Calculated properties

Calculations on orthorhombic Ba3PbSbSe2Br [Immm] with r²SCAN+rVV10 (remark: doubtful: it includes the strain energy of another functional's geometry) yield a mixing energy relative to Ba<sub>4</sub>SbSe<sub>2</sub>Br and Pb<sub>4</sub>SbSe<sub>2</sub>Br in the I4/mmm structure of 8.976 meV per atom.